With r²SCAN+U shifted to the HSE06 gap, we obtain for Na2Fe(CO3)(PO4) (P2_1/m) a refractive index n (λ → ∞) of 1.64, an optical permittivity ε_opt of 2.70, a refractive index at a wavelength of 589 nm of 1.68, a Δn(λ → ∞) of 0.119, a birefringence at 589 nm of 0.135 and an Abbe value of 25.